DFT results

When ScCuRhSi2 (space group F222) is calculated with LDA (remark: doubtful: it includes the strain energy of another functional's geometry), the energy of mixing from ScRh2Si2 and ScCu2Si2 in the I4/mmm structure is 44.73 meV/atom.